Calculated properties

Al3GaP4 in P-43m | LDA (remark: doubtful: it includes the strain energy of another functional's geometry) | mixing energy relative to GaP and AlP in the F-43m structure: 2.864 meV/atom
AlGaP₂ in P-4m2 | GFN1-xTB (tight binding) | mixing energy relative to GaP and AlP in the F-43m structure: -46.26 meV/atom